Formula	Space group	Functional	Calculated band gap [eV]
LiGeBO4	I212121, orthorhombic	r²SCAN	4.65